Simulation summary

formula & case & theory & remark & lower limit of log10 of the uptake rate on W(110) over that on Si3N4 (350 °C) & upper limit of log10 of the uptake rate on W(110) over that on Si3N4 (350 °C) \\
\hline
clean W(110) vs. a-Si$_3$N$_4$, σ(NH$_2$) = 4.3 nm⁻², σ(NH) = 4.3 nm⁻² & initial uptake of bis(cyclopentadienyl)dimethylhafnium after the inhibitor butanal (100 Pa; a full layer wherever it stays), precursor pressure of 10 Pa & transition-state theory on optB88-vdW//r2SCAN+rVV10 (no better than guessing on published processes) & r2SCAN+rVV10 missed its lab check on sticking probabilities; first steps on ideal surfaces, not a film's selectivity; one patch of a glass that a learned potential made; the limits are for a further step that takes 1 s or no time; the slab has a lower form; this approach missed its lab check on selectivity; uptake on W(110) is rough & 1.4 & 2.9 \\